La2C in R-3m by r²SCAN+rVV10 → average volume per atom 27.6 Å³ per atom
SmCuZnAs2 in P3m1 by r²SCAN → average volume per atom 20.0 Å³ per atom
Zr2CoCuSn2 in P3m1 by r²SCAN+rVV10 → average volume per atom 18.5 Å³ per atom
Hf3OsCu2 in P-3m1 by r²SCAN → average volume per atom 16.9 Å³ per atom